Task: estimate the result of a mean-field microkinetic model on optB88-vdW//rev-vdW-DF2 (worse than guessing on published processes) for thermal TiSi ALD on Si-terminated TiSi(210) (b < c < a) using a Ti(C6H6)2/SiH4 pulse sequence (doses: 10 Pa for 2 s then 100 Pa for 10 s, with 5 s purges) (remark: this model missed its lab check; the model has no sink for the precursor's carbon, so any that stays limits growth; no growth of TiSi, with solid SiC favoured; that may be false, as this functional puts deposition too far uphill).
Answer: net Si growth per cycle (100 °C) 0.00 atoms/nm², net Ti growth per cycle (100 °C) 0.00 atoms/nm², net Si growth per cycle (200 °C) 0.00 atoms/nm², net Ti growth per cycle (200 °C) 0.00 atoms/nm², net Si growth per cycle (300 °C) 0.0070 atoms/nm² and net Ti growth per cycle (300 °C) 0.00 atoms/nm²